Computed values

crystal	space group	case	method	result	experimental value
TiGa4InSc3ZnO15	C2, monoclinic	-	DD-RSH-CAM with spin-orbit coupling	calculated bandgap energy 5.68 eV	-
Ti2Al2N	P-3m1	(0001) surface	the study of adsorption in HSE06+D4 (starting from r2SCAN's structures)	hydrogen adsorption energy E_ads at the HSE06-D4 level -0.13 eV; nitrogen adsorption energy E_ads at the HSE06-D4 level -2.09 eV; HSE06-D4 adsorption energy of H relative to that of N 1.95 eV	-
Sc2Cu2Sr2BaO5Te2	I4/mmm, tetragonal	-	r²SCAN	density 5.84 g/cm³; signed distance to the hull of all other phases (positive above) 15 meV atom⁻¹; cohesive energy per atom 5.44 eV/atom	-
Pt4Ni3CoMn (201)	Cm, monoclinic	-	r²SCAN	surface energy per unit area 1.70 J m-2	-
Zr2Sb2O7	C2/c, monoclinic	-	DD-r2SCANH with spin-orbit coupling	calculated bandgap energy 3.55 eV	-
2H-molybdenum diselenide	-	-	r2SCAN+rVV10	mean atomic volume 20.7 Å^3/atom	-
Al10Ga4Ca2Sr10O32Te	I-4, tetragonal	-	DD-r2SCANH with spin-orbit coupling	DD-r2SCANH minimum direct gap minus fundamental gap 0.00 eV	-
CaPd2O5	P-1	-	r²SCAN	enthalpy of formation -1.25 eV/atom	-
MoNb3BS4 (310)	I4/mcm, tetragonal	-	r²SCAN	surface energy per unit area 0.01 J m-2	-
ScAgSrTeO6	Pc, monoclinic	-	r²SCAN	enthalpy of formation -2.17 eV/atom	-
Sr7PbO8	Fm-3m	-	r2SCAN+rVV10	enthalpy of formation -2.81 eV/atom	-
W5Si6 (110)	I4/mmm, tetragonal	-	r²SCAN	work function φ 4.52 eV	-
Cr3B2O6	Pnnm, orthorhombic	-	HSE	mean atomic volume 10.2 Å^3/atom	-
YAlO3	Pnma	-	SCAN	density 5.37 g/cm³	density = 5.35 g/cm³ (orthorhombic perovskite)
Ti8ScO6	P-3m1, trigonal	-	r²SCAN	enthalpy of formation -2.26 eV/atom	-
Mo4SiTe8	F-43m, cubic	-	r2SCAN+rVV10	bulk modulus 73 GPa	-
Na2Hf5Sn2B8	P-3m1	-	r²SCAN	density 8.80 g/cm³; signed distance to the hull of all other phases (positive above) 65 meV atom⁻¹; cohesive energy per atom 6.08 eV/atom; N(EF) 0.17 per eV per atom	-
Li12Zr26N39	P-3	(0001) surface	r²SCAN	work function φ 3.93 eV	-
ScTiN2	Fd-3m	element: H	the filling of voids (a learned potential's choice of filling)	hydrogen uptake in atoms per formula unit 2	-
AlBeAgTe3	P21, monoclinic	-	derived from a search for surface states (r2SCAN+rVV10)	surface-to-bulk band gap ratio (semilocal DFT) 98 %	-
BeIr4Fe2Mg (211)	I41/amd, tetragonal	-	r²SCAN	surface energy per unit area 2.59 J m-2	-
KMgSb	P4/nmm	-	r²SCAN	density 3.21 g/cm³; signed distance to the hull of all other phases (positive above) -125 meV atom⁻¹; cohesive energy per atom 2.45 eV/atom	-
HfGd2SrO6	Cmc21, orthorhombic	-	r²SCAN	maximum on-site magnetic moment 6.81 μ_B; magnetization 0.00 T; energetic preference for ferromagnetism over the lowest-lying alternative ordering -1 meV per magnetic atom	-
orthorhombic MgSiN2	Pna21	(100) surface, slab: large	r²SCAN	meta-GGA (r2SCAN) adsorption energy for *Cl -1.64 eV; E_ads of OH (r2SCAN) -1.50 eV; r2SCAN adsorption energy of Cl relative to that of OH -0.14 eV	-